{"formula": "InAl7As7Sb", "sg": "Cm, #8", "case": "tin substituting for arsenic (site 1 of 7), substitution level 1/21", "xc": "HSE06", "remark": "doubtful: it includes the strain energy of another functional's geometry", "substitution energy [eV]": 2.8}
{"formula": "Co7NiSiGe3", "sg": "Pm", "case": "Ga substituting for Ge (site 3 of 3), 1 in 6", "xc": "LDA", "remark": "doubtful: it includes the strain energy of another functional's geometry", "substitution energy [eV]": 0.2}
{"formula": "W3O8", "sg": "P2/c, #13", "case": "niobium substituting for tungsten (site 1 of 2), substitution level 1/12", "xc": "r²SCAN+D3(BJ)-ATM", "substitution energy [eV]": -2.5}
{"formula": "coesite (SiO2)", "sg": "C2/c, #15", "case": "selenium substituting for silicon (site 2 of 2), substitution level 1/8", "xc": "LDA", "remark": "doubtful: it includes the strain energy of another functional's geometry", "substitution energy [eV]": 9.5}
{"formula": "Sr2PdNiAs4", "sg": "Pm, #6", "case": "cadmium substituting for palladium, substitution level 1/4", "xc": "MS-PBEl", "remark": "doubtful: it includes the strain energy of another functional's geometry", "substitution energy [eV]": 1.5}
{"formula": "cubic BaFeO3", "sg": "Pm-3m", "case": "Ta substituting for Ba, 1 in 8", "xc": "AM05", "remark": "doubtful: it includes the strain energy of another functional's geometry", "substitution energy [eV]": 0.5}
{"formula": "Ga4PAs3", "sg": "Cm, #8", "case": "tellurium substituting for arsenic (site 6 of 6), substitution level 1/12", "xc": "r²SCAN+SOC", "remark": "doubtful: it includes the strain energy of another functional's geometry", "substitution energy [eV]": 1.4}
{"formula": "In4Al3P2As5", "sg": "Cm, #8", "case": "silicon substituting for arsenic (site 1 of 5), substitution level 1/15", "xc": "r²SCAN", "substitution energy [eV]": 2.2}